Simulation summary

formula & symmetry & theory & energy of mixing ΔE_mix (reference states: CdHgS2 and CdHgTe2, both in space group I-42d) [meV atom⁻¹] \\
\hline
CdHgTeS & Cc & Stillinger-Weber (force field) & 18.66 \\